First-principles data

With ensemble Monte Carlo (on r2SCAN's valleys corrected by HSE06), we obtain for rhombohedral lutetium gold oxide LuAuO2 in R-3m (bands: hse06, direction: slowest, kelvin: 300, field: 300, length: 50) a Monte Carlo electron mobility parallel to the field in the slowest direction of 60 cm² V⁻¹ s⁻¹.